Calculated properties

polar o-phase (Pca21) HfO2 (101) film with 8 layers of metal ions and vacuum on both sides, polar axis ∥ c, double-sided HF adsorption at 1 per 36 Å² per face by one-shot HSE06 on r2SCAN+rVV10 orbitals and geometries (remark: not checked against measurements; includes the effect of the field from its faces' net charge; it may have no barrier to the lower form; only metastable) → surface excess energy per unit area relative to the parent crystal and gaseous HF at 0 K, averaged over both sides 0.654 J m-2, formation energy relative to monoclinic P21/c bulk and gas-phase HF at 0 K 257.6 meV per cation